An O atom (bonded to 3 In and 1 Ga; 2.59 Å from the defect) at an O vacancy holding one H (charge -1; as H on metal; the missing O was bonded to 2 In and 1 Zn; nearest metals Zn at 1.4 Å, Ga at 1.5 Å, In at 2.4 Å, Zn at 2.9 Å and Zn at 3.5 Å) in amorphous InGaZnO4 (cooled at 3 K/ps) was studied in LAK on r²SCAN geometries (remark: such values missed their lab check; a learned potential made the glass; metals trap two of the electrons, and in HSE06 such forms are almost never as stable as charge +1), where its ¹⁷O quadrupolar coupling constant C_Q equals -2.09 MHz.